DFT results

Q: What does LDA give for zinc- and hafnium-codoped wurtzite GaN, with 8.33% and 8.33% of cation sites occupied, respectively ((0001) film, ε_xx = ε_yy = 0%, single SQS cell (Ga₄₀Zn₄Hf₄N₄₈), single ferroelectric domain) (remark: not checked against measurements)?
A: The piezoelectric modulus e33 is 1.23 C/m², the piezoelectric modulus e31 is -0.53 C/m², the piezoelectric modulus e15 is -0.30 C/m² and the effective thin-film piezoelectric coefficient e31,f is -0.94 C/m².

Q: What does LDA give for wurtzite GaN with O on 6.25% of the anion sites and compensating vacancies on 2.08% of the cation sites (stress-free, Ga47N45O3 cell, single domain) (remark: not checked against measurements)?
A: The piezoelectric modulus e33 is 0.78 C/m², the piezoelectric modulus e31 is -0.50 C/m², the piezoelectric modulus e15 is -0.33 C/m² and the effective thin-film piezoelectric coefficient e31,f is -0.69 C/m².